V_O near the interface of m-HfO2 (001) over amorphous SiO2, 1.5 Å into the monoclinic HfO2 from interface 1, at a site bonded to 3 Hf | HISS (remark: one site in one model; the same calculation in HSE06 missed its lab check) | transition level above valence band of monoclinic HfO2 (+2/+1): 3.93 eV | transition level above valence band of monoclinic HfO2 (+1/0): 4.61 eV | transition level above valence band of monoclinic HfO2 (0/-1): 6.09 eV